Calculations on Mg<sub>6</sub>PtGa<sub>2</sub> (space group No. 189) with hybrid DFT (HSE06) yield a density of states within about 0.2 eV of the Fermi level of 0.291 states/eV per atom.

With r2SCAN+SOC, we obtain for Lu<sub>3</sub>S<sub>2</sub> (space group No. 166) a formation energy of -1.7 eV/atom.